tetragonal polymorph of HfO2 (P42/nmc) with silicon replacing 6.25% of the host cations, epitaxially strained to the (111) plane of the polar phase at -2% biaxial strain, in its own lowest-energy orientation, single Hf30Si2O64 SQS
functional: DFT-LDA
remark: the same calculation in r2SCAN+rVV10 missed its lab check; the tetragonal cell is distorted, and is tetragonal only on average
orientationally averaged static dielectric constant, clamped cell: 25.3
static ε_zz at fixed strain, z along the film normal and the fourfold axis at about 55° to z: 25.5
lowest principal static dielectric constant at constant strain: 18.2
intermediate principal static dielectric constant (strain-clamped): 26.3
largest eigenvalue of the static dielectric tensor at fixed strain: 31.4

non-polar orthorhombic (Pbcn) HfO2 with Ti on 6.25% of the cation sites, clamped to the polar phase's (001) plane at -3% biaxial strain, in its own lowest orientation, one quasi-random Hf30Ti2O64 cell
functional: DFT (PBEsol)
remark: not checked against measurements
ΔE relative to the polar Pca2_1 film: -25.5 meV per formula unit

clean β-Si3N4(0001) slab, C atom (bonded to 3 H and N; 1.9 Å above the adsorbate-free surface's top heavy atom) of intact adsorbed SiMe3(NMe2), 0.67 nm⁻² coverage
functional: r2SCAN on r2SCAN+rVV10 geometries
remark: the surface is metastable, as it has a lower form; at best metastable, as a reacted form is lower
C Bader charge (ground state): 0.18 e
Bader charge of C with the core hole (hole charge included): -0.86 e
ΔN_Bader of the adsorbate (core-hole state minus ground state, overestimates charge transfer): 0.15

a Se vacancy with added F near the interface of amorphous HfO2 on monolayer WSe2, 1.6 Å into the monolayer WSe2 from interface 1
functional: r2SCAN+rVV10
remark: one site in one model; one charge is only metastable; includes a wider rearrangement of the stack; its depth differs with its charge; the same calculation in HSE06 missed its lab check
defect level (0/-1) above the valence band edge of monolayer WSe2: -0.50 eV

vacancy-compensated Er-doped Pca2₁ HfO2, Er on 6.25% of cation sites and vacancies on 1.56% of O sites, (111) film, biaxial strain ε = -2%, one quasi-random cation arrangement in a Hf30Er2O63 cell
functional: DFT-LDA
remark: not checked against measurements
orientationally averaged static dielectric constant, clamped cell: 20.3
low-frequency dielectric constant along the growth direction at constant strain: 21.1
mean high-frequency relative permittivity: 5.11
ε_11^S (static, a = long axis): 18.0
clamped static relative permittivity along b: 21.7
polar-axis (c) static dielectric constant, strain-clamped: 21.2

a-In–Ga–Zn–O with cation ratio In:Ga:Zn = 4:2:3, O atom (bonded to 2 In and 1 Zn; 3.32 Å from the defect) at an O vacancy (charge +2; the missing O was bonded to 4 In; nearest metals In at 2.3 Å, In at 2.3 Å, In at 2.6 Å, In at 2.6 Å and In at 3.3 Å)
functional: DFT (r2SCAN)
remark: not checked against measurements; a learned potential made the glass; without the cell's charged background, about 0.2 eV higher per unit of positive charge; with the core hole its sign may differ
initial-state O 1s core-level shift (CLS) from the mean O binding energy in the defect-free film: -0.29 eV
initial-state contribution to the O 1s binding energy shift, referenced to the same atom with no defect present: 0.21 eV

bare Si(100), with buckled dimers (p(2×2)) versus methylated amorphous SiO2 (a model of SiOCH), with 2.8 Si-CH3 and 1.4 OH per nm², initial uptake of PCl3 with no inhibitor, precursor pressure of 10 Pa
functional: transition-state theory on rev-vdW-DF2//r2SCAN+rVV10 (no better than guessing on published processes)
remark: this method missed its lab check on sticking probabilities; first steps on ideal surfaces, not a film's selectivity; one patch of a glass that a learned potential made; the slab may have a lower form; this approach missed its lab check on selectivity; uptake on bare Si may be too high
common logarithm of the uptake rate on bare Si normalized to that on SiOCH at 400 °C: 11.5
common logarithm of the uptake rate on bare Si normalized to that on SiOCH at 500 °C: 10.5
common logarithm of the uptake rate on bare Si normalized to that on SiOCH at 600 °C: 9.5

a-In–Ga–Zn–O with cation ratio In:Ga:Zn = 3:1:2, Zn atom (bonded to 4 O; 2.72 Å from the defect) at interstitial H (charge -1; as a hydroxyl; nearest metals Ga at 2.4 Å, In at 2.6 Å, Zn at 2.7 Å, In at 2.7 Å and In at 2.9 Å)
functional: DFT (r2SCAN)
remark: not checked against measurements; a learned potential made the glass; metals trap two of the electrons, and in HSE06 such forms are almost never as stable as charge +1; includes a lasting rearrangement of the glass; without the cell's charged background, about 0.2 eV higher per unit of positive charge; with the core hole its sign may differ
initial-state Zn 1s core-level shift (CLS) from the mean Zn binding energy in the defect-free film: -0.15 eV
initial-state contribution to the Zn 1s binding energy shift, referenced to the same atom with no defect present: -0.05 eV

decomposition of surface-bound Ir(cyclo-CCHCHCHCH)(CH2CHCHCH2) to adsorbed Ir(CH2CHCHCH2) and adsorbed cyclo-CCHCHCHCH on iridium (111)
functional: harmonic transition-state theory on optB88-vdW//rev-vdW-DF2
remark: the same calculation in rev-vdW-DF2 missed its lab check on barriers; the saddle has no imaginary mode on a rigid slab
log10(k_f/s⁻¹) at 200 °C: 2.3
log10(k_f/s⁻¹) at 300 °C: 4.3
log10(k_f/s⁻¹) at 400 °C: 5.7
log10 of the reverse rate constant in s⁻¹ at 300 °C, per site at unit coverages: 9.3

the reaction CCHCHCC* → CHCHCC* + C* on Al/Ir-terminated IrAl(110)
functional: rev-vdW-DF2
remark: the barrier may be too low, as DFT didn't follow the whole path
transition-state C–C bond length for the bond being broken: 2.19 Å
transition-state imaginary-mode wavenumber with immobile slab atoms, sign dropped: 189 1/cm
transition-state net Bader charge of the adsorbate: -1.95 e
ZPE difference between transition state and initial state: -0.08 eV

gas-phase reaction AlHF2 → AlHF + F
functional: a collision-limit estimate on ωB97M(2)//PBE0-D3(BJ)
remark: not checked against measurements
maximum possible log10 k∞ at 200 °C, k∞ in s⁻¹: -54.8
maximum possible log10 k∞ at 300 °C, k∞ in s⁻¹: -42.2
maximum possible log10 k∞ at 400 °C, k∞ in s⁻¹: -33.4

clean W(110), reaction Hf(NEtMe)4 → C12H31HfN4* + H* (by C-H scission; Hf(NEtMe)4 = tetrakis(ethylmethylamido)hafnium) at a full inhibitor layer of bis(dimethylamino)dimethylsilane (bound by SiMe2(NMe2)2 → SiC4H12N* + C2H6N*; 1.3 per nm²), 10 Pa gas pressure, 1.48 nm² cell
functional: transition-state theory on rev-vdW-DF2//r2SCAN+rVV10
remark: not checked against measurements; an unconfirmed saddle; with estimated vibrations
Arrhenius E_a of the reaction from the adsorbed state at 250 °C: 1.52 eV
log10 of the rate constant from the adsorbed state in s⁻¹ at 250 °C: -5.3
decadic logarithm of the reaction probability per incident molecule at 250 °C: -19.8

wurtzite gallium nitride, Cu at an interstitial site (Cu(i)), charge state +1, free-carrier scattering neglected, directionally averaged
functional: r2SCAN + T-matrix and Boltzmann transport
remark: this method missed its lab check on dopants that give free carriers; the defect's scattering is probably a little low
lattice thermal conductivity at 300 K for a defect concentration of 1 × 10¹⁷ cm⁻³: 240 W/(m·K)
300 K lattice thermal conductivity at a defect density of 1E18 cm-3: 234 W/(m·K)
lattice thermal conductivity at 300 K for a defect concentration of 1 × 10¹⁹ cm⁻³: 199 W/(m·K)
lattice contribution to the thermal conductivity at 300 K with 1 × 10²⁰ defects per cm³: 108 W/(m·K)
κ_L at 300 K with 1 × 10²¹ defects/cm³: 41.8 W/(m·K)

O-covered Mo(110) (0.50 ML, threefold sites, 2×1), C atom (in C8H24N4Ta; bonded to 3 H and N; one of 8 alike) of reacted Ta(NMe2)5 (split into C8H24N4Ta (on Mo and O) and C2H6N (on Mo)), 0.89 nm⁻² coverage
functional: RPBE ΔSCF on r2SCAN+rVV10 geometries
remark: not checked against measurements; other products may be lower
C 1s photoemission binding-energy shift ΔE_b from the C site bonded to 3 H and N in the gas-phase PDMAT precursor, corrected by adding the surface's pre-adsorption work function: -0.49 eV

gaseous RhBr⁻, doublet, anion of: rhodium monobromide
functional: ωB97X-D3(BJ)
net atomic charge of rhodium in the Hirshfeld scheme: -0.45 e
net atomic charge of bromine in the Hirshfeld scheme: -0.55 e
net Hirshfeld spin population at the Rh site: 0.98
net Hirshfeld spin population at the Br site: 0.02

decomposition of adsorbed BHN(C(CH3)(NCH3))(CH3) to adsorbed N,N'-dimethylacetamidinate and adsorbed BH over Ru(10-15), Me-amd: N,N'-dimethylacetamidinate
functional: harmonic transition-state theory on rev-vdW-DF2
remark: this method missed its lab check on barriers; a bond is so stretched that an adsorbate may be little more than its pieces; the barrier may be far too high, as the path may not begin at the reactant's lowest pose
log10(k_f/s⁻¹) at 200 °C: 6.1
log10(k_f/s⁻¹) at 300 °C: 7.2
log10(k_f/s⁻¹) at 400 °C: 8.0

H2S adsorbate on the (110) face of fluorinated rutile SnO2, 4.7 terminal F/nm² and 4.7 bridging F/nm², molecular adsorption, coverage 0.78 nm⁻²
functional: r2SCAN+rVV10
remark: not checked against measurements; depends on the slab's thickness
energy of adsorption, negative when adsorption is favorable: -0.50 eV

F⁺ fragment ion production via e⁻ + IF2 → IF + F⁺ + 2e⁻ in the gas phase
functional: CCSD(T)//ωB97X-D3(BJ)
remark: not checked against measurements
minimum energy thermochemically required for the reaction at 0 K: 19.36 eV

bare (-111) surface of monoclinic HfO2, reaction Hf* + GeCl4(g) → [1 Ge in Hf's place]* + HfCl4(g) at a top Hf atom (originally bonded to 6 O), surface unit cell of 1.31 nm²
functional: ωB97M-V//r2SCAN+rVV10
remark: not checked against measurements
conversion reaction energy: 2.61 eV

vacancy on the O sublattice at the 180° ferroelectric domain wall on (010) in polar orthorhombic (Pca2₁) Hf0.5Zr0.5O2, tetragonal distortion pattern retained, polar layers in registry, alternating cation planes along [001], q = +2, defect at fractional coordinates (0.25, 0.75, 0.25) of the nonpolar parent, 3-coordinate O site, 53 Å² of wall per defect
functional: r2SCAN on r2SCAN+rVV10 geometries
remark: not checked against measurements; the wall slides freely from some places; the wall is held partway through a step, so it depends on the defects' spacing; uncorrected for its images' field, which can attract the wall
E_bind (defect–wall, positive when attractive): 0.502 eV

hydroxylated bixbyite In2O3(111), with 3.4 bridging OH per nm², after replacing 3.4 OH per nm² by F, surface unit cell of 1.78 nm²
functional: rev-vdW-DF2//r2SCAN+rVV10
ΔE_vac vs. the unmodified surface (referenced to the potential deep in the slab): 1.50 eV

single Cu adatom at a close-packed step on Cu(100) with Ni in every other edge site
functional: transition-state theory on RPBE with r2SCAN+rVV10's prefactor
remark: the same calculation in r2SCAN+rVV10 missed its lab check on barriers; the added element's arrangement is assumed; the prefactor is assumed, and may be tenfold off
Γ_ex per path for step descent at 25 °C: 270 s⁻¹
Γ_ex per path for step descent at 100 °C: 29000 s⁻¹
Γ_ex per path for step descent at 250 °C: 6.2e+06 s⁻¹
Γ_ex per path for step descent at 400 °C: 1.2e+08 s⁻¹

a-InGaZnO4 model prepared by cooling at 270 K/ps, O atom (bonded to 2 In and 1 Zn; 2.68 Å from the defect) at interstitial H (charge -1; as a hydroxyl; nearest metals Zn at 2.4 Å, Zn at 2.5 Å, In at 2.7 Å, In at 2.8 Å and Ga at 3.2 Å)
functional: HSE06 on r2SCAN geometries
remark: such values missed their lab check; a learned potential made the glass; metals trap two of the electrons, and in HSE06 such forms are almost never as stable as charge +1
¹⁷O quadrupole coupling C_Q (eQV_zz/h): 4.62 MHz

surface decomposition of CNH* to CN* + H* on the Si termination of CoSi2(111)
functional: optB88-vdW//rev-vdW-DF2
remark: the same calculation in rev-vdW-DF2 missed its lab check
E_TS − E_IS, with the adsorbed reactant as initial state: 1.28 eV

clean α-Al2O3(0001), C atom (bonded to H, 2 C and Zr) of intact adsorbed ZrCp(NMe2)3, 0.73 nm⁻² coverage
functional: HSE06 ΔSCF on r2SCAN+rVV10 geometries
remark: not checked against measurements; partly dissociated, with a bond stretched by over 18%; at best metastable, as a reacted form is lower
core-level C 1s binding-energy shift (relative to C bonded to H, 2 C and Zr in gaseous ZrCp(NMe2)3): -0.53 eV

O vacancy with added F near the amorphous Al2O3/amorphous InGaZnO4 interface, 0.2 Å deep in a-InGaZnO4, measured from interface 1
functional: DFT (r2SCAN)
remark: one site in one model; shallow levels aren't counted
q for E_VBM ≤ E_F ≤ E_CBM in a-InGaZnO4: 1 e

monoclinic ZrO2(010) between TiN(001) electrodes, Zr atom (bonded to 6 O at 1.99 to 2.35 Å and 1 N at 2.62 Å; 2.7 Å into the monoclinic ZrO2(010) from the electrode's outer plane) in a stack
functional: DFT (r2SCAN)
remark: one small model of the interface; the stack has a lower, rebuilt form; the stack's own moments are left out
Zr Bader charge (ground state): 2.63 e
on-site electron population difference, core-hole state minus ground state, in bands within ~1 eV of E_F: 0.70

polar orthorhombic (Pca2_1) ZrO2, Gd on 12.5% of cation sites, Si on 6.25% of cation sites, compensating O vacancies on 3.12% of O sites, fully relaxed Zr26Gd4Si2O62 supercell, one special quasi-random structure
functional: r2SCAN+rVV10
remark: the polar phase is strongly distorted
volume per cation site: 34.43 Å³
mean polar off-site displacement of the anion sublattice from fluorite: 0.227 Å

gaseous PHF2, name: difluorophosphine
functional: r2SCAN-D4//ωB97X-D3(BJ)
remark: not checked against measurements; the ion is at best metastable
EA_adiab: 0.21 eV
vertical detachment energy of the anion: 2.68 eV

gas-phase reaction SiCl3(NiPr2) → SiCl3(NHiPr) + propene
functional: transition-state theory on ωB97M-V//PBE0-D3(BJ)
remark: not checked against measurements
log10 k∞ (s⁻¹) at 200 °C: -17.8
log10 k∞ (s⁻¹) at 300 °C: -12.3
log10 k∞ (s⁻¹) at 400 °C: -8.4

3C-SiC in F-43m, Cd on Si's site, charge +1, 3 unpaired electrons, no free-carrier scattering
functional: PBEsol (partly with r2SCAN force constants) + T-matrix and Boltzmann transport
remark: the same calculation in r2SCAN missed its lab check on dopants that give free carriers; the defect's scattering is probably a little low; leaves out scattering by the defect's spin or reorientation; may not be converged in the phonon mesh; from a small supercell, whose images affect the defect strongly; sensitive to a small gap between the defect's levels
lattice thermal conductivity at 300 K for a defect concentration of 1 × 10¹⁷ cm⁻³: 478 W/(m·K)
300 K lattice thermal conductivity at a defect density of 1E18 cm-3: 451 W/(m·K)
lattice thermal conductivity at 300 K for a defect concentration of 1 × 10¹⁹ cm⁻³: 358 W/(m·K)
lattice contribution to the thermal conductivity at 300 K with 1 × 10²⁰ defects per cm³: 177 W/(m·K)

third transition state in the aqueous cleavage of the Si-O bond of SiF3-OAs(OH)2 (a cluster model of arsenic-doped oxide) by F⁻, 3 further explicit waters, etchant at 1 mol/L, associative path; at this point: 3 H transfers
functional: ωB97M-V/SMD//B3LYP-D4
bond order (Wiberg) of the Si–O linkage to the departing fragment: 0.51
IAO-derived charge of the silicon center: 1.93 e
IAO charge on the leaving O: -0.91 e